Task: estimate the PBEsol result for the (101) BaCl₄Pb surface [P4/mmm] (t_film = 12.2 Å).
Answer: E_surf 0.2 J/m²

Q: What does mBEEF give for the (110) AuCaSnY surface [F4̄3m] (t_film = 7.8 Å) (remark: doubtful: it includes the strain energy of another functional's geometry)?
A: The E_surf is 0.7 J/m².

Q: What does PBEsol give for the (112̄0) CVZr₂ surface [P6₃/mmc] (t_film = 8.0 Å) (remark: doubtful: the cell, or its vacuum, may be too small for this result)?
A: The E_surf is 1.7 J/m².

Q: What does LDA give for the (112̄0) KLiSbTl surface [R3m] (t_film = 4.7 Å) (remark: doubtful: it includes the strain energy of another functional's geometry)?
A: The E_surf is 0.4 J/m².

Q: What does HSE12s+SOC give for the (110) TaTiW₂ surface [F4̄3m] (t_film = 9.0 Å) (remark: doubtful: it includes the strain energy of another functional's geometry)?
A: The E_surf is 2.9 J/m².

Task: estimate the r2SCAN result for the (010) Mo₃Ta₃V₂ surface [Immm] (t_film = 9.0 Å).
Answer: E_surf 2.8 J/m²

Q: What does r2SCAN give for the (10-10) surface of Bi2AsTe [R-3m] (7.8 Å film)?
A: The E_surf is 0.3 J/m².

Task: estimate the PBEsol result for the (112̄0) NiRuSi₃W surface [R3m] (t_film = 7.8 Å).
Answer: E_surf 1.9 J/m²

Q: What does r2SCAN+SOC give for the (100) Bi₂CsF₇ surface [Cmmm] (t_film = 14.5 Å) (remark: doubtful: it includes the strain energy of another functional's geometry)?
A: The E_surf is 0.3 J/m².

Q: What does HSE06 give for the (100) Bi₂Ti₄V surface [I4/mcm] (t_film = 10.4 Å) (remark: doubtful: it includes the strain energy of another functional's geometry)?
A: The E_surf is 1.5 J/m².

Q: What does r2SCAN give for the (100) Co₂NiTa surface [I4̄m2] (t_film = 7.2 Å) (remark: doubtful)?
A: The E_surf is 2.8 J/m².

Task: estimate the HSEsol+SOC result for the (001) surface of WIr2Al8 [Immm] (16.5 Å film) (remark: doubtful: it includes the strain energy of another functional's geometry).
Answer: E_surf 2.2 J/m²

Q: What does LDA give for the (112̄0) Ca₂MgO₃ surface [P3̄m1] (t_film = 6.5 Å) (remark: doubtful: it includes the strain energy of another functional's geometry)?
A: The E_surf is 1.8 J/m².

Q: What does PBEsol give for the (010) Ba₂HfOS₃ surface [Immm] (t_film = 12.4 Å)?
A: The E_surf is 0.7 J/m².

Q: What does r2SCAN give for the (112̄0) AsBaSb surface [P3m1] (t_film = 7.2 Å)?
A: The E_surf is 0.3 J/m².

Task: estimate the EAM (force field) result for the (110) TaW surface [Fd3̄m] (t_film = 4.5 Å).
Answer: E_surf 2.3 J/m²

Task: estimate the LDA result for the (100) FeNiTi₄ surface [Cmmm] (t_film = 8.4 Å) (remark: doubtful: it includes the strain energy of another functional's geometry).
Answer: E_surf 2.2 J/m²

Q: What does BEEF-vdW give for the (010) ordered AlAs₀.₅Sb₀.₅ surface [R3̄m] (t_film = 7.6 Å) (remark: doubtful: it includes the strain energy of another functional's geometry)?
A: The E_surf is 0.6 J/m².

Q: What does BLYP give for the (010) surface of InGa4AlSb6 [Cm] (19.6 Å film) (remark: doubtful: it includes the strain energy of another functional's geometry)?
A: The E_surf is 0.2 J/m².

Task: estimate the HSE06 result for the (110) C₅Nb₄V surface [C2/m] (t_film = 5.9 Å) (remark: doubtful: it includes the strain energy of another functional's geometry).
Answer: E_surf 3.3 J/m²

Q: What does r2SCAN give for the (110) rutile molybdenum dioxide surface [P4₂/mnm] (t_film = 3.5 Å)?
A: The E_surf is 1.7 J/m².

Task: estimate the MACE-MPA-0 (machine-learned potential) result for the (001) HNSr surface [Cmcm] (t_film = 13.6 Å).
Answer: E_surf 0.1 J/m²

Task: estimate the HISS+SOC result for the (100) B₂CRh₂Y surface [I4/mmm] (t_film = 5.6 Å) (remark: doubtful: it includes the strain energy of another functional's geometry).
Answer: E_surf 2.1 J/m²

Task: estimate the LDA result for the (110) Ni₃Sr₂ surface [Cmce] (t_film = 6.7 Å).
Answer: E_surf 1.5 J/m²

Task: estimate the PBEsol result for the (110) MoTa₃ surface [Fm3̄m] (t_film = 4.6 Å).
Answer: E_surf 2.7 J/m²

Task: estimate the PET-MAD-S 1.6 (machine-learned potential) result for the (010) Hf₂SiZn surface [P2₁/m] (t_film = 9.2 Å).
Answer: E_surf 2.2 J/m²

Task: estimate the r2SCAN result for the (100) Nb₃Si₂ surface [P4/mbm] (t_film = 10.1 Å).
Answer: E_surf 2.6 J/m²

Task: estimate the PET-OMAD-S (machine-learned potential) result for the (112̄0) BZr₂ surface [R3m] (t_film = 9.5 Å) (remark: doubtful: the cells may differ in a second way, such as a distortion that only some of them made, so their differences needn't come from the stated change).
Answer: E_surf 2.1 J/m²

Task: estimate the r2SCAN result for the (0001) AgPd₂Sc₄ surface [R3̄m] (t_film = 14.8 Å).
Answer: E_surf 1.1 J/m²

Q: What does TM give for the (112̄0) BiInSn surface [P3m1] (t_film = 3.4 Å) (remark: doubtful: it includes the strain energy of another functional's geometry)?
A: The E_surf is 0.6 J/m².

Q: What does PET-OMat-S (machine-learned potential) give for the (001) AsPd₂Te surface [P2₁/c] (t_film = 8.6 Å)?
A: The E_surf is 0.7 J/m².

Q: What does AM05 give for the (010) N₂OTaY surface [Pmc2₁] (t_film = 18.4 Å) (remark: doubtful: it includes the strain energy of another functional's geometry)?
A: The E_surf is 0.9 J/m².